Computed values

We ran HSE06 + a hydrogenic model with r2SCAN's band mass on interstitial Mg in zinc-blende AlP (F-43m) (remark: a lower state may be missing; this method missed its lab check) and found that its transition level ε(2+/+) measured from the VBM is 2.08 eV, its transition level ε(2+/+) measured down from the CBM is 0.20 eV, its transition level ε(+/0) measured from the VBM is 2.23 eV and its transition level ε(+/0) measured down from the CBM is 0.05 eV.
When an Ir_{i} center in α-aluminum oxide (R-3c) (net spin 0 μB at charge +3 and 1 μB at charge +2, in a metastable form at charge +2) is calculated with r2SCAN (remark: the same atoms are lower as another defect; this method missed its lab check), the transition level ε(3+/2+) measured from the VBM is 3.80 eV and the transition level ε(3+/2+) measured down from the CBM is 3.35 eV.
We ran r2SCAN on P on N's site next to interstitial N in wurtzite GaN (P63mc) (in its lowest form at each charge) (remark: not checked against measurements) and found that its transition level ε(0/-) measured from the VBM is 2.31 eV, its pressure coefficient of the energy separation from the VBM up to the (0/-1) level is 5 meV/GPa and its pressure derivative of the (0/-1) level depth below the conduction-band minimum is 30 meV/GPa.
When a Mg_{B} center in zinc-blende boron phosphide is calculated with DD-RSH-CAM (remark: this method missed its lab check), the transition level ε(+/0) measured from the VBM is 0.20 eV, the transition level ε(+/0) measured down from the CBM is 1.75 eV, the transition level ε(0/-) measured from the VBM is 0.64 eV and the transition level ε(0/-) measured down from the CBM is 1.32 eV.